Calculated properties

When MnAu2 (tetragonal, I4/mmm) at ambient pressure is measured, the saturation moment per atom is 1.16 μB (in a saturating field, field-induced ferromagnetic state, extrapolated to infinite field and 0 K, magnetization). At the DFT-r2SCAN level, MnAu2 in I4/mmm (at 10 GPa) shows a net spin moment of 1.4 μ_B/atom.
According to PBE+U, Mn2CrGaO5 (manganese chromium gallium oxide) in P6_3/mmc has an enthalpy of formation of -2.0 eV/atom.
According to DFT-PBE, Al3BN4 in P-43m (+2.4% biaxial strain in the (001) plane) has an ε_∞ (isotropic average) of 4.895, an orientationally averaged refractive index in the long-wavelength limit of 2.213 and an extraordinary minus ordinary refractive index of 0.001.
At the SevenNet-l3i5 (machine-learned potential) level, In2PAs in P-4m2 (at a pressure of 1 GPa) shows a wavenumber of the lowest-lying optical phonon at the Brillouin zone centre (negative if imaginary) of 59.82 cm^-1.